DFT results

MgNi2 in Fd-3m | r2SCAN | computed bandgap: 0.00 eV
Pb5S2Se2Te in C2/m, ε_[010] = -2.25%, uniaxial | HSE06 | computed bandgap: 0.74 eV
α-carbon tetrafluoride, under 0.5 GPa pressure | HSE06+D3 | computed bandgap: 11.99 eV
LaPtSbO6 in P-31m | HSE06 | computed bandgap: 2.52 eV
bcc silver, under 10 GPa pressure | r2SCAN-L | computed bandgap: 0.00 eV [observed: Ag (phase not stated) at ambient pressure: band gap 0 eV (a metal, no gap)]
cubic LuCu5, with the lattice vectors of UCu5 | r2SCAN | computed bandgap: 0.00 eV
Pt3PdSe8 in P2/m | GFN1-xTB (tight binding) | computed bandgap: 0.00 eV
Hf2TaC2N in Imm2 | HSE06 | computed bandgap: 0.00 eV